Simulation summary

Compound & Symmetry & Case & Functional & Remark & Formation energy per atom [eV/atom] \\
\hline
Ag-Rh-Pt compound Ag2Rh2Pt5 & Imm2 & - & r2SCAN+rVV10 & doubtful: it includes the strain energy of another functional's geometry & 0.09 \\
ordered K0.5Rb1.5GeI4 & Amm2 & - & PBEsol & doubtful: it relaxed to a cell whose proportions differ from the given one's by over 8% & -1.16 \\
Zr6C2O & Pnnm & - & HSE06 & doubtful: it includes the strain energy of another functional's geometry & -1.09 \\
As3SeS2Cl3 & R3 & - & HSE06+D3(BJ) & - & -0.40 \\
calcium copper nickel silicide (Ca4Cu3NiSi8) & C2/m & - & PET-OMat-S (machine-learned potential) & - & -0.33 \\
ordered Zr4Zn0.5Cd1.5O & P1 & - & r2SCAN & - & -0.91 \\
Ba2LiAg3InGe3 & P-4m2 & - & PET-OMat-S (machine-learned potential) & - & -0.33 \\
strontium bismuth arsenide (SrBiAs) & Cmcm & - & r2SCAN & - & -0.81 \\
Y4Cd2MgZnAs4O4 & I-42m & - & LDA & doubtful: it includes the strain energy of another functional's geometry & -1.98 \\
La-Au-Cu compound La2AuCu & Pmn21 & - & HSE06 & doubtful: it includes the strain energy of another functional's geometry & -0.52 \\
tantalum rhenium silicide (TaReSi) & P-62m & - & r2SCAN+SOC & - & -0.51 \\
cobalt silicide (Co3Si) & I4/mcm & - & PBEsol & - & -0.33 \\
ordered W0.2Mo0.8Se2 & Cm & freestanding sheet, 1 layer & r2SCAN+D3(BJ) & - & -0.64 \\
GaAl2Te3 & C2/m & sheet, 1 layer & r2SCAN+D3(BJ) & - & -0.38 \\
Zr4Cu4Si3GeAs4 & I-42m & - & PBEsol & - & -0.68 \\
ordered Ti3Mo0.5W0.5Si4 & Cmmm & - & MACE-MPA-0 (machine-learned potential) & - & -0.41 \\
Ru-Ir compound Ru7Ir3 & P-6m2 & - & HSE06 & - & 0.01 \\
SrPd2As3P & Imm2 & - & PBEsol & - & -0.47 \\
Ga3Al2AsNP3 & C2221 & - & MS-B86bl & doubtful: it includes the strain energy of another functional's geometry & -0.45 \\
ordered Mg0.5Hg0.5S & Cm & - & PBEsol & - & -0.79 \\
AuCu2Zn & Pmm2 & - & rVV10 & doubtful: it includes the strain energy of another functional's geometry & -0.05 \\
ZrTeS4 & P2/m & - & r2SCAN+D3(BJ) & - & -0.94 \\
VRu3Te6 & R-3 & - & HSE06 & - & -0.39 \\
YScCu2Ga2 & P-3m1 & - & PBEsol & - & -0.56 \\
ordered YCu4Al0.5Ga1.5 & P-4m2 & - & r2SCAN & - & -0.32 \\
strontium lead sulfide (SrPb4S5) & Immm & - & PET-OMat-S (machine-learned potential) & - & -0.87 \\
Fe-Pt-Ni compound Fe2PtNi4 & Cm & - & HSE06 & doubtful: it includes the strain energy of another functional's geometry & -0.25 \\
Zr-Pt-Hg-Au compound ZrPt4Hg3Au & Fmm2 & - & MACE-MPA-0 (machine-learned potential) & doubtful: it relaxed to a cell whose proportions differ from the given one's by over 8% & -0.15 \\
Sr-Mg-In compound SrMg5In2 & Immm & - & PBEsol & doubtful: it relaxed to a cell whose proportions differ from the given one's by over 8% & -0.18 \\
ordered Li0.5Na0.5PbBr3 & R3 & - & PET-OMat-S+D3(BJ) (machine-learned potential) & - & -1.42 \\
Cu-Zn-Al compound CuZn2Al & I4/mmm & - & LDA & doubtful: it includes the strain energy of another functional's geometry & -0.03 \\
PdTeO3 & P21/m & sheet, 1 layer & rVV10 & - & -0.71 \\